Computed values

aminated m-HfO2(001) slab carrying bridge-bonded NH2 (3.8 nm⁻²) and bridge-bonded OH (3.8 nm⁻²), MoO2Cl2 adsorbed on a full inhibitor layer of aniline (bound by aniline + NH2* → C6H6N* + NH3; 3.8 per nm²), less one molecule per cell,, surface cell area 1.06 nm² by transition-state theory on ωB97M-V//r²SCAN+rVV10 (remark: not checked against measurements; the slab has a lower form; with estimated vibrations) -> Arrhenius activation energy of molecular desorption at 400 °C 1.72 eV, decadic logarithm of the molecular desorption rate constant in s⁻¹ at 250 °C 2.0, decadic logarithm of the molecular desorption rate constant in s⁻¹ at 400 °C 5.7, decadic logarithm of the molecular desorption rate constant in s⁻¹ at 550 °C 8.1